DFT results

| Formula | Symmetry | Method | Result |
|---|---|---|---|
| rhombohedral CaPd2Sn | R-3m | r2SCAN | principal EFG component V_zz at the Ca site -2.99 ×10²¹ V/m²; asymmetry parameter η of the Ca EFG tensor 0.00; unsigned quadrupole coupling constant (QCC) of Ca 2.95 MHz; maximum calcium nuclear quadrupole resonance (NQR) frequency 0.631 MHz; principal EFG component V_zz at the Pd site 8.80 ×10²¹ V/m²; asymmetry parameter η of the Pd EFG tensor 0.00 |
| ScMo2AlC2 | P63/mmc | r2SCAN | principal EFG component V_zz at the C site -0.63 ×10²¹ V/m²; asymmetry parameter η of the C EFG tensor 0.00 |
| BaSrIn6 | Pmm2 | r2SCAN | principal EFG component V_zz at the Ba site -3.96 ×10²¹ V/m²; asymmetry parameter η of the Ba EFG tensor 0.40; unsigned quadrupole coupling constant (QCC) of Ba 22.6 MHz; maximum barium nuclear quadrupole resonance (NQR) frequency 11.6 MHz; principal EFG component V_zz at the Sr site -1.41 ×10²¹ V/m²; asymmetry parameter η of the Sr EFG tensor 0.15 |
| TiFePd2 | P4/mmm | r2SCAN | principal EFG component V_zz at the Ti site 0.87 ×10²¹ V/m²; asymmetry parameter η of the Ti EFG tensor 0.00; unsigned quadrupole coupling constant (QCC) of Ti 5.22 MHz; maximum titanium nuclear quadrupole resonance (NQR) frequency 1.12 MHz; principal EFG component V_zz at the Fe site 3.92 ×10²¹ V/m²; asymmetry parameter η of the Fe EFG tensor 0.00 |
| tetragonal BaRh2Sn2 | I4/mmm | r2SCAN | principal EFG component V_zz at the Ba site -10.5 ×10²¹ V/m²; asymmetry parameter η of the Ba EFG tensor 0.00; unsigned quadrupole coupling constant (QCC) of Ba 60.1 MHz; maximum barium nuclear quadrupole resonance (NQR) frequency 30.0 MHz; principal EFG component V_zz at the Rh site -2.09 ×10²¹ V/m²; asymmetry parameter η of the Rh EFG tensor 0.00 |
| Sr2AgAu3Sn4 | P-4m2 | r2SCAN | principal EFG component V_zz at the Sr site 2.12 ×10²¹ V/m²; asymmetry parameter η of the Sr EFG tensor 0.01; unsigned quadrupole coupling constant (QCC) of Sr 15.6 MHz; maximum strontium nuclear quadrupole resonance (NQR) frequency 2.61 MHz; principal EFG component V_zz at the Ag site -2.32 ×10²¹ V/m²; asymmetry parameter η of the Ag EFG tensor 0.00 |
| monoclinic Ca3Au2Sn2 | C2/m | r2SCAN | principal EFG component V_zz at the Sn site 13.8 ×10²¹ V/m²; asymmetry parameter η of the Sn EFG tensor 0.20 |
| orthorhombic SrPdTl2 | Cmcm | r2SCAN | principal EFG component V_zz at the Sr site 4.51 ×10²¹ V/m²; asymmetry parameter η of the Sr EFG tensor 0.72; unsigned quadrupole coupling constant (QCC) of Sr 33.2 MHz; maximum strontium nuclear quadrupole resonance (NQR) frequency 5.30 MHz; principal EFG component V_zz at the Pd site 4.96 ×10²¹ V/m²; asymmetry parameter η of the Pd EFG tensor 0.07 |
| Ti4Sn2CO | P-3m1 | r2SCAN | principal EFG component V_zz at the Sn site -27.6 ×10²¹ V/m²; asymmetry parameter η of the Sn EFG tensor 0.00; principal EFG component V_zz at the C site 0.15 ×10²¹ V/m²; asymmetry parameter η of the C EFG tensor 0.00; principal EFG component V_zz at the O site -1.90 ×10²¹ V/m²; asymmetry parameter η of the O EFG tensor 0.00 |
| rhombohedral ordered HgTe0.5Se0.5 | R3m | r2SCAN+rVV10 | principal EFG component V_zz at the Te site 7.17 ×10²¹ V/m²; asymmetry parameter η of the Te EFG tensor 0.00; principal EFG component V_zz at the Se site -3.15 ×10²¹ V/m²; asymmetry parameter η of the Se EFG tensor 0.00 |
| rhombohedral LiSr3TcO6 | R-3c | r2SCAN | principal EFG component V_zz at the Li site -0.121 ×10²¹ V/m²; asymmetry parameter η of the Li EFG tensor 0.36; unsigned quadrupole coupling constant (QCC) of Li 0.117 MHz; maximum lithium nuclear quadrupole resonance (NQR) frequency 0.060 MHz; principal EFG component V_zz at the Sr site -5.07 ×10²¹ V/m²; asymmetry parameter η of the Sr EFG tensor 0.84 |
| rhombohedral Cr2S3 | R-3 | r2SCAN | principal EFG component V_zz at the S site 3.61 ×10²¹ V/m²; asymmetry parameter η of the S EFG tensor 0.33; unsigned quadrupole coupling constant (QCC) of S 6.06 MHz; maximum sulfur nuclear quadrupole resonance (NQR) frequency 3.09 MHz |
| rhombohedral ordered Hg0.5Cd0.5Cl | R-3m | r2SCAN+rVV10 | principal EFG component V_zz at the Cd site 1.08 ×10²¹ V/m²; asymmetry parameter η of the Cd EFG tensor 0.00; principal EFG component V_zz at the Cl site -1.70 ×10²¹ V/m²; asymmetry parameter η of the Cl EFG tensor 0.00; unsigned quadrupole coupling constant (QCC) of Cl 3.36 MHz; maximum chlorine nuclear quadrupole resonance (NQR) frequency 1.68 MHz |
| rhombohedral Mg2Sc3VS8 | R-3m | r2SCAN | principal EFG component V_zz at the Mg site 0.152 ×10²¹ V/m²; asymmetry parameter η of the Mg EFG tensor 0.82; unsigned quadrupole coupling constant (QCC) of Mg 0.730 MHz; maximum magnesium nuclear quadrupole resonance (NQR) frequency 0.199 MHz; principal EFG component V_zz at the Sc site 0.74 ×10²¹ V/m²; asymmetry parameter η of the Sc EFG tensor 0.24 |
| triclinic CsPdHBr6 | P-1 | r2SCAN+rVV10 | principal EFG component V_zz at the Cs site -4.16 ×10²¹ V/m²; asymmetry parameter η of the Cs EFG tensor 0.67; unsigned quadrupole coupling constant (QCC) of Cs 0.345 MHz; maximum cesium nuclear quadrupole resonance (NQR) frequency 0.070 MHz; principal EFG component V_zz at the H site 0.47 ×10²¹ V/m²; asymmetry parameter η of the H EFG tensor 0.27 |
| tetragonal BaAg6Se4 | I4/mmm | r2SCAN | principal EFG component V_zz at the Ba site 0.90 ×10²¹ V/m²; asymmetry parameter η of the Ba EFG tensor 0.00; unsigned quadrupole coupling constant (QCC) of Ba 5.16 MHz; maximum barium nuclear quadrupole resonance (NQR) frequency 2.58 MHz |
| monoclinic Ca6Mg3Al | P2_1/m | r2SCAN | principal EFG component V_zz at the Al site -0.54 ×10²¹ V/m²; asymmetry parameter η of the Al EFG tensor 0.68; unsigned quadrupole coupling constant (QCC) of Al 1.92 MHz; maximum aluminum nuclear quadrupole resonance (NQR) frequency 0.536 MHz |
| La2Rh4Bi3Sb | P-4m2 | r2SCAN | principal EFG component V_zz at the La site -0.52 ×10²¹ V/m²; asymmetry parameter η of the La EFG tensor 0.56; unsigned quadrupole coupling constant (QCC) of La 2.59 MHz; maximum lanthanum nuclear quadrupole resonance (NQR) frequency 0.537 MHz; principal EFG component V_zz at the Sb site -12.1 ×10²¹ V/m²; asymmetry parameter η of the Sb EFG tensor 0.00 |
| orthorhombic BaCaPd | Pmma | r2SCAN+rVV10 | principal EFG component V_zz at the Ba site 3.29 ×10²¹ V/m²; asymmetry parameter η of the Ba EFG tensor 0.49; unsigned quadrupole coupling constant (QCC) of Ba 18.8 MHz; maximum barium nuclear quadrupole resonance (NQR) frequency 9.75 MHz; principal EFG component V_zz at the Ca site 2.38 ×10²¹ V/m²; asymmetry parameter η of the Ca EFG tensor 0.47 |
| orthorhombic YCu2Zn5 | Immm | r2SCAN | principal EFG component V_zz at the Y site 6.79 ×10²¹ V/m²; asymmetry parameter η of the Y EFG tensor 0.74; principal EFG component V_zz at the Cu site -1.93 ×10²¹ V/m²; asymmetry parameter η of the Cu EFG tensor 0.98; unsigned quadrupole coupling constant (QCC) of Cu 10.3 MHz; maximum copper nuclear quadrupole resonance (NQR) frequency 5.89 MHz |
| monoclinic BaAu4Ga | C2/m | r2SCAN | principal EFG component V_zz at the Ba site -4.36 ×10²¹ V/m²; asymmetry parameter η of the Ba EFG tensor 0.29; unsigned quadrupole coupling constant (QCC) of Ba 24.9 MHz; maximum barium nuclear quadrupole resonance (NQR) frequency 12.6 MHz; principal EFG component V_zz at the Ga site -5.88 ×10²¹ V/m²; asymmetry parameter η of the Ga EFG tensor 0.25 |
| orthorhombic SrCuZrS3 | Cmcm | r2SCAN | principal EFG component V_zz at the Sr site 1.82 ×10²¹ V/m²; asymmetry parameter η of the Sr EFG tensor 0.55; unsigned quadrupole coupling constant (QCC) of Sr 13.4 MHz; maximum strontium nuclear quadrupole resonance (NQR) frequency 2.18 MHz; principal EFG component V_zz at the Cu site -0.78 ×10²¹ V/m²; asymmetry parameter η of the Cu EFG tensor 0.34 |
| monoclinic SrY2Ni4Ga2 | C2/m | r2SCAN | principal EFG component V_zz at the Sr site -8.26 ×10²¹ V/m²; asymmetry parameter η of the Sr EFG tensor 0.08; unsigned quadrupole coupling constant (QCC) of Sr 60.9 MHz; maximum strontium nuclear quadrupole resonance (NQR) frequency 10.1 MHz; principal EFG component V_zz at the Y site -6.58 ×10²¹ V/m²; asymmetry parameter η of the Y EFG tensor 0.89 |
| tetragonal TaWMo2 | P4/mmm | r2SCAN | principal EFG component V_zz at the Ta site 4.34 ×10²¹ V/m²; asymmetry parameter η of the Ta EFG tensor 0.00; unsigned quadrupole coupling constant (QCC) of Ta 333 MHz; maximum tantalum nuclear quadrupole resonance (NQR) frequency 71.4 MHz; principal EFG component V_zz at the W site -4.89 ×10²¹ V/m²; asymmetry parameter η of the W EFG tensor 0.00 |